Computed values

* exchange reaction SiBr₄(g) + SiH(CH₃)₃(g) → SiHBr₃(g) + SiBr(CH₃)₃(g): transition-state theory with Eckart tunneling on ωB97M-V//ωB97X-D3(BJ) (remark: not checked against measurements) base-10 logarithm of the high-pressure-limit probability of reaction per collision at 100 °C -27.4, base-10 logarithm of the high-pressure-limit probability of reaction per collision at 200 °C -22.7, base-10 logarithm of the high-pressure-limit probability of reaction per collision at 300 °C -19.6, base-10 logarithm of the high-pressure-limit probability of reaction per collision at 400 °C -17.5